Calculated properties

According to r2SCAN ΔSCF on r2SCAN+rVV10 geometries, a B atom (in BCl2; bonded to 2 Cl, and to F of the surface) of reacted BCl3 (split into BCl2F (with F from the slab, with no bond to the surface) and Cl (on Al)) on AlN(10-10), with one F on each top Al and one H on each top N (surface coverage 1.08 nm⁻²) (remark: not checked against measurements; other products may be lower) has a shift in B 1s core ionisation energy relative to boron attached to 3 Cl in BCl₃ gas of 0.29 eV, a B 1s initial-state shift vs. B bound to 3 Cl in BCl₃(g) of 0.66 eV and a B 1s BE shift due to final-state effects, referenced to B with 3 bonded Cl neighbors in BCl₃ vapor of -0.37 eV.